Simulation summary

Compound & Space group & System & Functional & Remark & Result \\
\hline
InAl7N8 & Cm & W on In's site, an ordered alloy, with chemical potentials relative to the elements of -1.09 eV for W and 0 eV for In & r²SCAN with HSE06 band edges & the defect may not keep this charge in a larger cell; not checked against measurements & defect formation energy at the valence band maximum (q = -2) 13.27 eV \\
C54 TiSi2(001) with a flat, clean surface & - & 157 Å² surface cell, with a the shortest axis and c the longest & PBEsol + Boltzmann transport & the same calculation in r2SCAN missed its lab check on pure metals; the bare face reconstructs in this cell & diffusivity of surface scattering, 1 - p (0 if perfectly specular) 0.246; resistivity increase due to surface scattering times film thickness, per surface, for thick films, averaged over the direction of current flow 4.06 μΩ cm nm; surface-scattering contribution to the resistivity–thickness product per surface, thick-film limit, current along [100] 2.40 μΩ cm nm; surface-scattering contribution to the resistivity–thickness product per surface, thick-film limit, current along [010] 5.73 μΩ cm nm; diffuse fraction (1 − p) for the unrelaxed atomic positions, 0 for mirror-like reflection 0.091; slope of film resistivity versus inverse thickness per surface, thick-film limit, if surface scattering were fully diffuse 16.49 μΩ cm nm \\
reaction Ta(N(CH3)2)3(NH3)* → Ta(N(CH3)2)2(NH3)* + N(CH3)2* on N-terminated ε-TaN(10-11) & - & - & optB88-vdW//rev-vdW-DF2 & this method puts whole depositions too far uphill & reaction energy for separately adsorbed reactants and products -0.98 eV \\
unmodified tungsten (110) & - & ordered monolayer of the carboxylic acid C12H24O3 (R-COOH → RCOO* + ½ H2, R = 11-hydroxyundecyl) & BEEF-vdW on rev-vdW-DF2 geometries & not checked against measurements; a small difference, which magnifies errors; at one density or more, a carboxylate has bent over, and binds through its carbon too & differential reaction energy per molecule from 3.54 to 4.04 molecules/nm² (negative = favorable) -3.0 eV \\
stack of ZrO2 (monoclinic, (010) orientation) between TiN(001) electrodes with its oxygen content raised by 5.5 atoms/nm² & - & Ti atom (bonded to 1 O at 1.98 Å and 5 N at 2.09 to 2.14 Å; 2.2 Å from the defect's centre; in the electrode's outer plane) at an O vacancy (2.0 Å into the monoclinic ZrO2(010) from the electrode's outer plane) in a stack & LAK ΔSCF on r²SCAN geometries & atoms' shifts narrowly missed their lab check; one small model of the interface; includes a wider rearrangement of the stack; atoms move off their sites; the defect has rebonded away from its first site & Ti 2p3/2 XPS peak position in binding energy (E_F = 0, calibrated to one measured peak) 455.82 eV; Ti 2p binding energy shift with respect to the average peak position within the electrode without the defect 0.90 eV \\
the gas-phase reaction TeCl2 + H2O → TeCl(OH) + HCl & - & - & transition-state theory on ωB97M-V//PBE0-D3(BJ) & not checked against measurements; the barrier from the reactants' complex may be much higher & base-10 logarithm of the per-molecule reaction rate in s⁻¹ at 200 °C and p(co-reactant) = 100 Pa -3.5; base-10 logarithm of the per-molecule reaction rate in s⁻¹ at 300 °C and p(co-reactant) = 100 Pa -2.4; base-10 logarithm of the per-molecule reaction rate in s⁻¹ at 400 °C and p(co-reactant) = 100 Pa -1.6 \\
a (100) superlattice of rutile TiO2 and SiO2 & - & 5 and 1 cation planes in turn, stress-free, space group P2/m, the ideal rutile cell's axes & DFT-LDA & the same calculation in r2SCAN+rVV10 missed its lab check; undoped rutile TiO2 comes out much too soft & soft phonon frequency for polarization along a 159 1/cm; b-axis soft-mode frequency 191 1/cm; c-axis soft-mode frequency 144 1/cm; Δε_soft/ε_ion along a 0.14; soft-mode fraction of the ionic dielectric constant along b 0.65; soft-mode fraction of the ionic dielectric constant along c 0.66 \\
the reaction Al(CH3CH(CH2)CH3)2(Cp)* → Al(CH3CH(CH2)CH3)2* + (Cp)* on Al/Sc-terminated Al3Sc(111) & - & - & RPBE//rev-vdW-DF2 & - & transition-state energy relative to the gas-phase reactant 0.43 eV \\
Pca2₁ HfO2 with 3.12% Ba on cation sites, compensated by vacancies on 1.56% of O sites & - & (111) film, biaxial strain ε = -2%, one quasi-random cation arrangement in a Hf31BaO63 cell & r²SCAN+rVV10 & - & average AIM (Bader) charge of Ba 1.52 e; average AIM (Bader) charge of Hf 2.72 e; average AIM (Bader) charge of O -1.36 e \\
aqueous [Cu(CO3)(H2O)4] complex & - & octahedral, doublet, ligand bound by 2 O; ligand, in any protonation state: carbonate & B3LYP-D4/C-PCM with 12 explicit outer waters & - & mean Cu–O_ligand bond distance 2.019 Å; average Cu–O_w bond distance 2.241 Å; number of solute–outer water hydrogen bonds with the solute as donor 7; number of hydrogen bonds accepted from outer-sphere water molecules 7 \\
gas-phase ion-pair formation e⁻ + nBuOH → CH3CH2CH2CH2O⁺ (rearranged) + H⁻ + e⁻ & - & parent molecule: 1-butanol & B2GP-PLYP-D3(BJ)//ωB97X-D3(BJ) & not checked against measurements & minimum energy thermochemically required for the reaction at 0 K 9.85 eV \\
beta-Si3N4 & - & defect pair of a B substitutional on Si and a C substitutional on Si (BSi–CSi), q = 0, point group C1 & PBEsol at r²SCAN's lattice & - & defect bond length d_C-N (shortest) 1.356 Å; average B–N bond length over 3 bonds to the defect B 1.574 Å \\
SiO2(101) surface in the α-cristobalite phase with a silanol number of 4.9 OH/nm² (single silanols) & - & etch step (*O)3Si(SH) + HF(g) + H2O(g) → (*O)3SiF + H2O(g) + H2S(g) (HF replacing SH, with H2O as the proton's relay), periodic slab with a lateral area of 1.63 nm² & HSE06-D3(BJ)//r²SCAN+rVV10 with a ωB97M-V cluster correction & r2SCAN+rVV10 missed its lab check on barriers & E(TS) − E(adsorbed reactants) 1.33 eV; E_TS (relative to separated reactants) 0.15 eV; E(TS) − E(adsorbed products) 1.80 eV \\
Si vacancy near the interface of SiO2 on 4H-SiC(11-20) & - & 3.8 Å into the 4H-SiC from interface 2, at a site bonded to 4 C, Fermi level at the VBM of 4H-SiC, against Si & r2SCAN meta-GGA & one site in one model; the defect moves or rebonds away from this site; not checked against measurements & formation energy of the defect with charge q = +2 4.83 eV; formation energy of the defect with charge q = +1 5.71 eV; formation energy of the defect with charge q = 0 7.35 eV \\
sublimation Al2(C9H10NO)2(Me)4(s) → Al2(C9H10NO)2(Me)4(g) (C9H10NO has SMILES [O-]C1CCCc2cccnc21) & - & molecular crystal, space group C2, 1 formula unit per primitive cell, an ordered model of a disordered crystal & rev-vdW-DF2 & this method missed its lab check on differences between like compounds; this functional's sublimation energies depend on the pseudopotentials & static-lattice sublimation energy 181.9 kJ/mol; enthalpy of sublimation at 298 K, estimated as the static sublimation energy minus 2RT 176.9 kJ/mol; static sublimation energy without molecular relaxation 185.2 kJ/mol; energy of the gas-phase optimised molecule relative to the isolated molecule in its crystal conformation -3.3 kJ/mol \\
(Sc, Ta) co-doped rutile TiO2 with 4 Sc and 4 Ta on Ti sites in 8 formula units & - & minimum-energy configuration among those sampled, fully optimized, P-421m symmetry, axes as in undistorted rutile, ordered a ≤ b & DFT (PBEsol) & the same calculation in r2SCAN+rVV10 missed its lab check; undoped rutile TiO2 comes out much too soft & soft phonon frequency for polarization along a 179 1/cm; b-axis soft-mode frequency 179 1/cm; c-axis soft-mode frequency 281 1/cm; Δε_soft/ε_ion along a 0.26; soft-mode fraction of the ionic dielectric constant along b 0.26; soft-mode fraction of the ionic dielectric constant along c 0.96 \\